| formula | symmetry | case | theory | remark | result |
|---|---|---|---|---|---|
| Al2MoTi3 | Cmmm | (100)-plane biaxial strain: +3% | r2SCAN meta-GGA | - | average volume per atom 16.6 A^3/atom |
| AgGd2Zn | P4/mmm | biaxially strained by +2% in the (001) plane, cell otherwise fixed | DFT (PBEsol) | - | near-Fermi-level density of states (DOS, window half-width ≈ 0.2 eV) 0.935 states/eV per atom; ⟨v_F⟩ 2.668 10⁵ m/s; near-E_F spin polarization -1.97 %; maximum spin magnetic moment on a single atom 7.126 Bohr magnetons; total energy per atom referenced to zero strain 8.106 meV/atom; direction-averaged in-plane stress σ_ip (positive for tension) 2.684 GPa |
| Ag2Ba | Cmmm | - | DFT (PBEsol) | - | heat of formation -0.24 eV per atom |
| Bi4Sb2Se9 | Cm | - | r²SCAN+D3(BJ) | - | mass per unit volume 6.984 g cm⁻³; mean nearest-neighbour (NN) spacing 2.854 Å; unit-cell parameter a 19.60 Å; lattice parameter b 4.102 Å; c-axis lattice parameter 13.59 Å; β angle of the conventional unit cell 128.8 degrees |
| CoNi2Pd | P4/mmm | (001)-plane biaxial strain: -1% | DFT (PBEsol) | - | orbital moment of the most magnetic element 0.078 Bohr magnetons; total energy per atom referenced to zero strain 1.780 meV/atom; direction-averaged in-plane stress σ_ip (positive for tension) -2.561 GPa |
| alpha-NbO2 | I41/a | at 1.5 GPa | HSE06 hybrid DFT | - | volumetric strain -0.560 % |
| BrC3N | P21/m | - | HSE06+D3 | - | electron effective mass m* 1.02 m0 |
| Cd2IrO4 | P2/m | on the lattice of Mn2IrO4 | HSE06 hybrid DFT | - | maximum spin magnetic moment on a single atom 0.478 Bohr magnetons |
| CoPd4 | I4/mmm | ↑↑↓ | BEEF-vdW | - | near-Fermi-level density of states (DOS, window half-width ≈ 0.4 eV) 1.485 states/eV per atom; near-E_F spin polarization -16.19 %; maximum spin magnetic moment on a single atom 2.010 Bohr magnetons; E − E(parallel-spin start) 195.7 meV per Co atom |
| MoP2V | P-6m2 | - | MS2 | doubtful: it includes the strain energy of another functional's geometry | configurational energy (P63/mmc ordering taken as zero) 34.27 meV/atom |
| CdSe2Sn4Te3 | R3m | - | evGW0@r²SCAN | - | theoretical minimum vertical band gap 0.325 eV |
| Bi2InS4I | C2/m | - | DFT-LDA | doubtful: it includes the strain energy of another functional's geometry | heat of formation -0.58 eV per atom |
| Al6BInN8 | P3m1 | - | HSE06 hybrid DFT | - | unit-cell parameter a 3.098 Å; c-axis lattice parameter 20.07 Å; mass per unit volume 3.977 g cm⁻³; mean nearest-neighbour (NN) spacing 1.840 Å |
| BeCdMgS4Zn | I-4 | - | HSE06 hybrid DFT | - | mass per unit volume 3.487 g cm⁻³; mean nearest-neighbour (NN) spacing 2.253 Å; unit-cell parameter a 5.404 Å; c-axis lattice parameter 11.07 Å; average of the 4 shortest interatomic distances from the Be site 2.140 Å |
| Cl6MnRb2 | Fm-3m | ferromagnetic alignment | r2SCAN meta-GGA | - | maximum spin magnetic moment on a single atom 3.071 Bohr magnetons |
| C7H7IN2S | P-1 | pressure: 2 GPa | HSE06+D3 | - | unit-cell parameter a 5.073 Å; lattice parameter b 8.416 Å; c-axis lattice parameter 9.564 Å; mass per unit volume 2.307 g cm⁻³; mean nearest-neighbour (NN) spacing 1.199 Å; first-shell ⟨d⟩ at the I site 2.074 Å |